DFT results

[r2SCAN+rVV10] Cmcm YSi(010) on P-3m1 SnS2(0001): shortest interfacial contact distance = 2.57 Å, interface dipole potential step ΔV = -2.77 eV